First-principles data

According to rev-vdW-DF2, the decomposition of surface-bound MoCl5 to surface-bound MoCl4 and Cl on Mo(110) with 14.3 coadsorbed Zn atoms per nm² (supercell area of 1.12 nm²) has a Mo-Cl bond length in the transition state (breaking bond) of 3.31 Å, an absolute value of the transition-state imaginary frequency, frozen slab of 65 1/cm, a net Bader charge of the adsorbate at the transition state of -1.39 e and a ZPVE correction to the forward barrier height of -0.01 eV.
According to rev-vdW-DF2, bond scission in MoO(HCl)N* to give MoON* and HCl* on a β-Mo2N(001) slab terminated by Mo and N atoms has a Mo-Cl bond length in the transition state (breaking bond) of 3.42 Å, an absolute value of the transition-state imaginary frequency, frozen slab of 68 1/cm, a net Bader charge of the adsorbate at the transition state of -1.10 e and a ZPVE correction to the forward barrier height of -0.02 eV.